DFT results

Within r²SCAN+rVV10, the (011) surface of BaAl2Te2Se2 (space group Cccm) is found to have a γ_surf of 0.30 J m-2.